First-principles data

According to PET-OMAD-S (machine-learned potential), Al3NP2 (P3m1) has a bulk modulus K of 99 GPa.